DFT results

Within HSE06, O vacancy near the amorphous Al2O3/amorphous InGaZnO4 interface (distance to interface 1 = 4.3 Å, in a-Al2O3, Al coordination number 4) (remark: one site in one model) is found to have a net magnetic moment (spin only) in charge state +2 of 0.00 μ_B and a smallest Al-Al interatomic distance across the vacant site (charge state +2) of 3.07 Å.

Within transition-state theory on r2SCAN+rVV10, the reaction BCl3 → BCl2* + Cl* on bare Si(100) slab with buckled Si–Si dimers in p(2×2) periodicity (1.18 nm² supercell, gas pressure 10 Pa) (remark: this method missed its lab check on sticking probabilities; no saddle was found) is found to have a log10 of the forward turnover frequency in s⁻¹ at 250 °C, neglecting the reverse reaction of 4.3.